Calculations on RbLiSO4 (No. 216) with rMGGAC yield an average electron effective mass of 0.64 m_e.

Calculations on BaTiV2O8 (No. 12) with PBEsol yield an average electron effective mass of 1.04 m_e.

With r²SCAN+D3(BJ), we obtain for GaBr2I (No. 2) an average electron effective mass of 1.06 m_e.

With HISS+SOC, we obtain for Sr4SeTe2S (No. 65) an average electron effective mass of 0.34 m_e.

With LDA, we obtain for Tl2SnPbTe3 (No. 8) (remark: doubtful: the gap is so narrow that the bands may be inverted) an average electron effective mass of 0.10 m_e.

Calculations on InGa2P2As (No. 44) with r²SCAN yield an average electron effective mass of 0.09 m_e.

With MN15-L, we obtain for Fr2Cs6Te3Se (No. 42) an average electron effective mass of 0.33 m_e.

Calculations on In3BiTa4O16 (No. 1) with r²SCAN+D3(BJ)-ATM yield an average electron effective mass of 1.36 m_e.

Calculations on InCu3S2 (C2/m) with BEEF-vdW yield an average electron effective mass of 0.40 m_e.

With r²SCAN, we obtain for Ag2Ga2SeSTe2 (P1) an average electron effective mass of 0.11 m_e.

Calculations on ZnBiI (No. 63) with HSE06+D3(BJ) yield an average electron effective mass of 0.10 m_e.

Calculations on Ca3SeO6 (No. 148) with r²SCAN+rVV10 (remark: doubtful) yield an average electron effective mass of 0.70 m_e.

Calculations on LiScRhAs (F-43m) with MS2 yield an average electron effective mass of 0.80 m_e.

With vdW-DF2, we obtain for GaAlB2P4 (No. 38) an average electron effective mass of 0.26 m_e.

Calculations on HgSb2S4 (No. 12) with r²SCAN yield an average electron effective mass of 0.40 m_e.

Calculations on CdMgSeTe (No. 24) with PBEsol yield an average electron effective mass of 0.13 m_e.

Calculations on CaMgSn2O6 (Imm2) with MGGAC yield an average electron effective mass of 0.33 m_e.

Calculations on Mg2CdZnTe4 (P-4m2) with r²SCAN yield an average electron effective mass of 0.16 m_e.

With TPSS, we obtain for YPdAs (No. 216) (remark: doubtful: the gap is so narrow that the bands may be inverted) an average electron effective mass of 0.04 m_e.

Calculations on LiAgAl2Te4 (I-42m) with BEEF-vdW yield an average electron effective mass of 0.17 m_e.

Calculations on Cd2BeSeTe2 (No. 44) with r²SCAN yield an average electron effective mass of 0.14 m_e.

Calculations on YCO3F (No. 189) with r²SCAN yield an average electron effective mass of 1.70 m_e.

With vdW-DF, we obtain for Ca4AsS2Cl (No. 139) (remark: doubtful) an average electron effective mass of 0.47 m_e.

With r²SCAN, we obtain for LaAuS2 (C2/m) an average electron effective mass of 0.45 m_e.

Calculations on NaICl2 (C2/c) with rMS-RPBEl yield an average electron effective mass of 1.01 m_e.

Calculations on AlIn3PAsSb2 (Cm) with r²SCAN yield an average electron effective mass of 0.05 m_e.

With MVS, we obtain for HfMoWO8 (No. 156) an average electron effective mass of 0.95 m_e.

With LDA, we obtain for ZnGa2S2Te2 (No. 1) (remark: doubtful) an average electron effective mass of 0.15 m_e.

With r²SCAN, we obtain for SrCdSn2O6 (No. 146) an average electron effective mass of 0.26 m_e.

With MN15-L, we obtain for CaInO2Br (No. 12) an average electron effective mass of 0.35 m_e.

Calculations on InFeBr6 (No. 2) with r²SCAN yield an average electron effective mass of 1.73 m_e.

Calculations on Sc2SiGeTe6 (No. 146) with HSE06+D3(BJ) yield an average electron effective mass of 0.55 m_e.